{"formula": "tetragonal Zr₁₀ReSb₅", "sg": "I422", "xc": "r2SCAN", "net magnetic moment [μB/atom]": 0.00}
{"formula": "orthorhombic Y₃Ni₄Ga₇", "sg": "Immm", "xc": "r2SCAN", "density [g/cm³]": 7.02, "energy above competing phases [meV/atom]": 72, "cohesive energy [eV/atom]": 4.23, "states at Fermi level [per eV per atom]": 0.54}